Simulation summary

- BaAgCuSb2, (100) film, about 7 Å thick (on the ordered crystal's own axes), with Au for the outermost Cu: HSE06 electronic density of states near the Fermi level (within about 0.2 eV) 0.311 states/eV per atom
- Sr2PdNiAs4 (space group Pm, No. 6): HSE06 electronic density of states near the Fermi level (within about 0.4 eV) 0.297 states/eV per atom
- Sc3Ru2NiSn3 (space group P-62m, No. 189), (10-10) facet, d_slab = 6.4 Å: HSE06 electronic density of states near the Fermi level (within about 0.2 eV) 0.696 states/eV per atom
- RuPdAs (space group F-43m, No. 216), (110) facet, d_slab = 10.1 Å: r2SCAN average nearest-neighbour interatomic distance 2.449 Å, film thickness measured between the outermost atomic centers 8.181 Å, smallest interatomic separation 2.394 Å
- Fe2PdNi6, (001)-cut slab, film thickness ~7 Å, plane indexed on the ordered lattice, Mn replacing the outermost Ni atoms: LDA electron work function 3.55 eV
- LaIrRhSnP (space group P4/nmm, No. 129), (100) facet, d_slab = 6.2 Å: r2SCAN average nearest-neighbour interatomic distance 2.580 Å, film thickness measured between the outermost atomic centers 4.739 Å, smallest interatomic separation 2.300 Å
- CrB-type SrGe, (001) facet, d_slab = 18.6 Å: r2SCAN electronic density of states near the Fermi level (within about 0.2 eV) 0.189 states/eV per atom
- TiSn3S2Se6, Te_S (next to 2 Sn and 1 Ti) in a sheet, with 25% tellurium: HLE17 theoretical max. energy gap near E_F 0.411 eV, theoretical energy gap between occupied and unoccupied states 0.411 eV
- Co3Ni8 (space group C2/m, No. 12), (100) facet, d_slab = 11.3 Å: LDA (VWN) (remark: doubtful: it includes the strain energy of another functional's geometry) surface energy 3.07 J/m^2
- Zn2GaPN4 (space group I-4, No. 82): PBEsol elastic stiffness coefficient c13 156.5 GPa, elastic stiffness coefficient c33 276.5 GPa, elastic stiffness coefficient c44 147.2 GPa, ν_VRH 0.273, longitudinal sound velocity v_l (polycrystalline) 7.694 km/s, polycrystalline transverse sound velocity 4.300 km/s
- PdAu4Ag3, (100) film, about 10 Å thick ({110} on the underlying tetragonal axes): HSE06 electronic density of states near the Fermi level (within about 0.2 eV) 0.194 states/eV per atom
- YCuZn (space group P-62m, No. 189): r2SCAN theoretical band gap E_g 0.00 eV